DFT results

Hg2Zn3SSe4 [R3m]
functional: PET-MAD-S 1.6 (machine-learned potential)
remark: without LO-TO splitting
highest-frequency Γ mode without LO–TO splitting: 306 cm^-1

trigonal AsAlNSb [P3m1], using the InAlNSb cell parameters
functional: BEEF-vdW
reflectivity at 589 nm: 43.77 %
refractive index n (λ = 589 nm): 2.737
extinction coefficient at 589 nm: 2.346
refractive index n (λ = 193 nm): 1.228
extinction coefficient at 193 nm: 2.164

hexagonal Ta4Fe3 [P6/mmm]
functional: HSE06 hybrid DFT
total magnetic moment per atom: 0.99 Bohr magnetons per atom

tetragonal TaIr3 [I4/mmm]
functional: HSEsol
calculated bandgap: 0.00 eV

cubic Cr3Co [Pm-3n]
functional: r2SCAN meta-GGA
remark: doubtful
E_form: 0.28 eV/atom

monoclinic MgGa2Se2S2 [C2], using the MgAl2Se2S2 cell parameters
functional: WC
average electron effective mass: 0.18 m0

Heusler TiFe2Ga, +1.5% (001) biaxial strain
functional: r2SCAN meta-GGA
remark: doubtful
mean Fermi velocity ⟨vF⟩: 2.349 10⁵ m/s
near-EF spin polarization: -49.06 %
maximum local spin moment: 2.530 μ_B
total energy per atom referenced to zero strain: -6.785 meV atom⁻¹
mean biaxial stress (tension positive): 2.059 GPa

Ga2InPAs2 [P3m1], +3% biaxial strain in the (0001) plane
functional: DFT (PBEsol)
average volume per atom: 24.6 Å³ per atom

tetragonal Ba3In2O6 [I4/mmm], -2.4% (001) biaxial strain
functional: r2SCAN meta-GGA
strain along the (001) plane normal: 1.887 %

Hf5CoZn4 [P4/mmm]
functional: PET-OMat-S (machine-learned potential)
VRH shear modulus G: 33.47 GPa
Hill-averaged Young's modulus: 91.92 GPa
elastic stiffness c11: 157.8 GPa
elastic stiffness c12: 102.3 GPa
elastic stiffness c13: 106.8 GPa
elastic stiffness c33: 141.4 GPa

Ba2Ca4TiO8 [I4/mmm]
functional: MACE-MPA-0 (machine-learned potential)
lowest optical phonon frequency at Γ (imaginary shown as negative): -169.3 cm^-1

hexagonal MgCdCu3Al [P6_3mc]
functional: HSE06 hybrid DFT
average volume per atom: 15.0 Å³ per atom

TiSHCl [R3m], -1.6% biaxial strain in the (0001) plane
functional: HSE06+D3
average electron effective mass: 1.37 m0

CoZr4N5 [I4/m], spins alternating (001) planes
functional: HSE06 hybrid DFT
remark: doubtful
E − E(FM start): 44.13 meV per Co atom

monoclinic NiAg2CuO4 [P2/m]
functional: HSE06 hybrid DFT
maximum local spin moment: 0.974 μ_B

Ba2BiTaO6 [R-3]
functional: DFT-LDA
average electron effective mass: 0.48 m0